Computed values

| crystal | symmetry | system | method | remark | result |
|---|---|---|---|---|---|
| titanium nitride | #225 | freestanding [100]-oriented nanowire, 1.19 nm in diameter,, 50-atom Ti₂₅N₂₅ repeat unit, axial transport at 300 K | r2SCAN meta-GGA | not checked against measurements | ballistic conductance (Fermi level shifted by -0.2 eV) 14.6 G₀; ballistic conductance (Fermi level shifted by -0.1 eV) 15.2 G₀; ballistic conductance (Fermi level shifted by +0.1 eV) 15.0 G₀; ballistic conductance (Fermi level shifted by +0.2 eV) 14.1 G₀ |
| InF₃(01-12) surface | - | reaction InI* + F* + SiI4(g) → InI2* + SiFI3(g) at a top In atom (originally bonded to 6 F), A = 1.17 nm² per surface cell | ωB97M-V//r2SCAN+rVV10 | not checked against measurements; a state may be metastable | reaction energy of the ligand's uptake -0.59 eV |
| InNa₂ | #20 | geometry optimized at the r²SCAN level, axis convention a < c < b | GGA-PBEsol | its Fermi surface is small, so slight doping could change this greatly | product ρλ of resistivity and mean free path (constant mean free path, along a) 163 ×10⁻¹⁶ Ω m²; product ρλ of resistivity and mean free path (constant mean free path, along b) 204 ×10⁻¹⁶ Ω m²; product ρλ of resistivity and mean free path (constant mean free path, along c) 154 ×10⁻¹⁶ Ω m²; product ρλ of resistivity and mean free path (constant mean free path, from the conductivity's mean over directions) 171 ×10⁻¹⁶ Ω m² |
| 4H-silicon carbide | - | substitutional N impurity at the C site, charge-state-specific ground-state geometry | HSE06 hybrid DFT | not checked against measurements | relaxation volume (charge +1, Fermi level at the valence band top) -2.8 Å³; relaxation volume (charge +1, Fermi level at the conduction band bottom) -2.4 Å³; slope of the formation energy with tensile biaxial strain in the (001) plane (charge +1, Fermi level at the valence band top) 34 meV/%; slope of the formation energy with tensile strain under uniaxial stress along [100] (charge +1, Fermi level at the valence band top) 13 meV/% |
| fluorinated wurtzite ZnO(0001), with 5.6 bridging F per nm² | - | surface Zn atom (bonded to 3 O and F; 1.3 Å below the surface's top heavy atom; one of 6 alike) | r2SCAN+rVV10 | the slab has an unscreened polarization field | shortest bond length Zn-O 1.93 Å; longest bond length Zn-O 1.94 Å; bond length Zn-F 2.07 Å |
| non-crystalline SiO₂ with 4.1 surface OH groups per square nanometer | - | reaction O-[C3H9Si]* + HfI4 → O-HfI3* + [C3H9Si]I at a full inhibitor layer of (dimethylamino)trimethylsilane (bound by SiMe3(NMe2) + H* → SiC3H9* + C2H7N; 2.8 per nm²), 1.45 nm² periodic slab, gas held at 10 Pa | transition-state theory on optB88-vdW//r2SCAN+rVV10 | not checked against measurements; one patch of a glass that a learned potential made; the slab has a lower form; with estimated vibrations | log10 of the net rate per site in s⁻¹, ignoring competing reactions (150 °C) -17.9; log10 of the net rate per site in s⁻¹, ignoring competing reactions (250 °C) -14.7; log10 of the net rate per site in s⁻¹, ignoring competing reactions (350 °C) -12.5 |
| bare (0001) β-Si₃N₄ | - | surface Si atom (bonded to 3 N, and to O of the adsorbate; 0.2 Å below the adsorbate-free surface's top heavy atom; one of 2 alike) beside reacted acetylacetone (enol) (split into C5H7O2 (on N and Si) and H (on N)), areal coverage of 0.67 per square nanometer | r2SCAN on r2SCAN+rVV10 geometries | the surface is metastable, as it has a lower form; other products may be lower | Bader charge of Si (ground state) 3.12 e; Bader charge of Si (with the core hole, counting its charge) 3.14 e; range of the initial-state Si 2p3/2 shifts over the like atoms (highest less lowest) 0.09 eV |
| decomposition of surface-bound Mo(OH)Cl₃ to surface-bound MoOCl₃ and hydrogen adatom on Mo(110) | - | - | r2SCAN+rVV10//rev-vdW-DF2 | this method puts whole depositions too far uphill | reaction energy (each species adsorbed separately) -0.93 eV |
| platinum silicide | #62 | - | PBEsol on rescaled r2SCAN geometries | - | bulk density of states at the Fermi level 0.233 states/(eV atom) |
| silicon | #227 | periodically ordered alloy containing 1 B_Si per 32 Si lattice sites, cell formula Si₃₁B, SG I-43m, charge 0, shear plane (111), shear direction [11-2], other σij = 0 | r2SCAN meta-GGA | - | volume change (at 21% shear strain) -1.4 %; volume change (at 24.5% shear strain) -2.1 %; volume change (at 28% shear strain) -2.8 %; volume change (at 31.5% shear strain) -3.6 %; volume change (at 35% shear strain) -4.6 % |
| SiF₃I adsorbed on the Si-terminated NiSi₂(111) surface | - | - | detailed balance with unit sticking on optB88-vdW//rev-vdW-DF2 | the same calculation in rev-vdW-DF2 missed its lab check on binding energies | log10 of the desorption rate constant in s⁻¹ (200 °C) 12.2; log10 of the desorption rate constant in s⁻¹ (300 °C) 12.8; log10 of the desorption rate constant in s⁻¹ (400 °C) 13.2 |
| uncovered (111) face of In₂O₃ in its bixbyite form | - | surface In atom (bonded to 5 O, and to Cl of the adsorbate; 0.9 Å below the adsorbate-free surface's top heavy atom; one of 2 alike) beside reacted MoO2Cl2 (split into ClMoO2 (on In and O) and Cl (on In)), areal coverage of 0.56 per square nanometer | PBEsol ΔSCF on r2SCAN+rVV10 geometries | its lab check passed, but had no case like this; other products may be lower | core-level In 3d5/2 binding-energy shift (relative to the substrate's own line) 0.04 eV |
| step in which adsorbed CH₃C(O)NCH and adsorbed O react to give adsorbed CH₃C(O)NC and adsorbed OH on Cu(111) | - | - | optB88-vdW//rev-vdW-DF2 | not checked against measurements | reaction energy (each species adsorbed separately) -0.51 eV |
| vacant O site near the boundary between non-crystalline HfO₂ and non-crystalline InGaZn₄O₇ | - | 6.7 Å into the amorphous InGaZn4O7 from interface 1, total charge +1, reaction: H in the O vacancy → the vacancy + H on a nearby anion | r2SCAN meta-GGA | one path at one site in one model; the products have a lower arrangement; not checked against measurements | reverse barrier 0.48 eV; reaction energy (final less initial state) 0.51 eV |
| the reaction CH3* → CH2* + H* on Ir(111) precovered with 7.8 CH3 per nm² | - | 1.03 nm² cell | rev-vdW-DF2 | this method missed its lab check on clean surfaces' barriers; the layer rearranges into a higher form than its reference, and a lower one may exist; an adsorbed state may be short-lived | reverse activation barrier from the separately adsorbed products 0.30 eV |
| polar orthorhombic (Pca21) Hf0.5Zr0.5O2 with Al on 3.12% of the cation sites and Ta on 3.12% of the cation sites | - | stress-free, one quasi-random Hf15Zr15AlTaO64 cell, uniform polarization reversal with oxygen crossing the cation planes, through Pbcm | GGA-PBEsol | the same calculation in r2SCAN+rVV10 missed its lab check; real films switch at far lower fields | intrinsic coercive field from the path's steepest slope (forward) 14.7 MV/cm; intrinsic coercive field from the path's steepest slope (backward) 14.5 MV/cm |